Simulation summary

| Compound | Space group | Case | Method | Remark | Result |
|---|---|---|---|---|---|
| fluorinated monoclinic HfO2(-111), with 18.3 F per nm² | - | one impact of a neutral 25 eV Ar atom, incident along the normal, aimed at a point 0.1 Å from the middle of the widest gap between the top atoms, on a line that passes 1.73 Å from F 1.0 Å above the top and 1.85 Å from F 0.3 Å above the top, slab at 0 K, at the moment of the greatest force on the projectile | RPBE on r²SCAN geometries | not checked against measurements; one trajectory, not a mean | potential energy relative to the slab at rest and the projectile at infinity 18.93 eV |
| a (110) superlattice of rutile TiO2 and SiO2 | - | 2 and 2 cation planes in turn, stress-free, space group Pmma | r²SCAN+rVV10 | not checked against measurements | normalized projection of the VBM onto O atoms 0.99; normalized projection of the CBM onto Ti atoms 0.92; normalized projection of the CBM onto O atoms 0.07 |
| interstitial H in amorphous In-Ga-Zn oxide (In:Ga:Zn = 1:2:1) | - | 171-atom sample no. 7, Fermi level at the conduction band minimum, against ½H2 | DFT-HSE06 | a learned potential made the glass; not checked against measurements; includes a lasting rearrangement of the glass | formation energy E_f at the most favorable site for OH with two neighboring trapped electrons at charge -1 0.34 eV |
| dissociative electron attachment to gas-phase TaCl₃I yielding TaCl₂I⁻ + Cl | - | - | r²SCAN-D4//ωB97X-D3(BJ) | not checked against measurements | thermochemical threshold E_th(0 K) 2.97 eV |
| freestanding (101)-oriented Hf₀.₅Zr₀.₅O₂ thin film 8 cation layers thick, cut from the ferroelectric orthorhombic Pca2_1 phase | - | polar axis c, Hf and Zr in alternate planes, with 2 H2O taken up on each face per 37 Å² cell | r²SCAN+rVV10 | not checked against measurements; includes the effect of the field from its faces' net charge; it may have no barrier to the lower form; only metastable | slab energy in excess of the bulk crystal and free H₂O at 0 K, divided by the total area of both surfaces 0.614 J m-2; relative energy ΔE taking the bulk m-phase (P21/c) and isolated H₂O at 0 K as zero 215.0 meV per cation; energy relative to the most stable structure found for this film 99 meV per cation |
| gaseous cyclo[C(O)CH2CHCHCHCHCHCH] | - | - | PBE0-D3(BJ) | - | R(C-O) 1.21 angstrom; shortest carbon-carbon distance 1.340 angstrom; maximum C-C bond length 1.51 angstrom; d_min(C-H) 1.080 angstrom; largest C-H bond distance 1.09 angstrom |
| an N dangling bond (backed by three Ga) near the interface of Al2O3 on GaN(0001) | - | 1.0 Å into the GaN from interface 2, the N face, (000-1), of GaN against Al2O3, total charge 0, reaction: N• + H2 → N-H + H | HISS | one path at one site in one model; the start is hardly a minimum; not checked against measurements | initial-state energy relative to the isolated neutral dangling bond and gas-phase H₂ 0.50 eV |
| nitrogen vacancy near the SiO₂/GaN(11̄00) interface | - | 6.2 Å into the GaN from interface 2, at a site bonded to 4 Ga | DFT-HSE06 | one site in one model; this method missed its lab check | vertical trap level above E_V of GaN, charge state 0 → -1 3.91 eV; relaxation energy after the vertical transition from charge 0 to -1 0.76 eV; vertical trap level above E_V of GaN, charge state -1 → 0 2.38 eV; relaxation energy after the vertical transition from charge -1 to 0 0.77 eV; ΔQ = (Σ m_i ΔR_i²)^½ between charge states 0 and -1 3.2 amu^½ Å |
| Ge-I | - | P substitutional, charge +1, no free-carrier scattering, 1e20 defects/cm³ | r²SCAN + T-matrix and Boltzmann transport | this method missed its lab check on dopants that give free carriers | average inverse relaxation time for phonon-defect scattering at 0.5 THz (force-constant change ΔK only) 0.00067 ns⁻¹; average inverse relaxation time for phonon-defect scattering at 1 THz (force-constant change ΔK only) 0.014 ns⁻¹; average inverse relaxation time for phonon-defect scattering at 1.5 THz (force-constant change ΔK only) 0.12 ns⁻¹; average inverse relaxation time for phonon-defect scattering at 2 THz (force-constant change ΔK only) 2.4 ns⁻¹; average inverse relaxation time for phonon-defect scattering at 3 THz (force-constant change ΔK only) 8.9 ns⁻¹; average inverse relaxation time for phonon-defect scattering at 4 THz (force-constant change ΔK only) 5.4 ns⁻¹ |
| a-In–Ga–Zn–O with cation ratio In:Ga:Zn = 1:1:2 | - | O vacancy (charge +1; the missing O was bonded to 1 In, 1 Ga and 2 Zn; nearest metals In at 1.8 Å, Zn at 2.4 Å, Zn at 2.4 Å, Ga at 2.7 Å and Zn at 3.4 Å) | HSE06 on r²SCAN geometries | not checked against measurements; a learned potential made the glass; this form is never the stable one in HSE06 | In, Ga and H hyperfine-induced ESR width (SD of the full spectrum about its centre) 494.4 mT; rms width of the whole ESR spectrum from In, Ga and H hyperfine coupling with the dominant nucleus omitted 2.7 mT; participation ratio P of the spin distribution (~160-atom cell, whole cell = 1) 0.028 |
| H abstraction from adsorbed AlH₂(N(CH₃)₂), giving AlH(N(CH₃)₂)* + H*, on Mo(110) | - | - | harmonic transition-state theory on optB88-vdW//rev-vdW-DF2 | the same calculation in rev-vdW-DF2 missed its lab check on barriers | base-10 logarithm of the forward reaction rate constant in s⁻¹ at 200 °C 12.6; base-10 logarithm of the forward reaction rate constant in s⁻¹ at 300 °C 12.7; base-10 logarithm of the forward reaction rate constant in s⁻¹ at 400 °C 12.7; log10 of the reactive sticking coefficient at 300 °C 0.0 |
| 4H-Ag | P63/mmc | - | LAK | not checked against measurements | total Fermi surface area, summed over both spins 35.6 Å⁻²; v_F (Fermi-surface average) 15.0 ×10⁵ m/s; electronic density of states at the Fermi energy, N(E_F) 0.264 states/(eV atom) |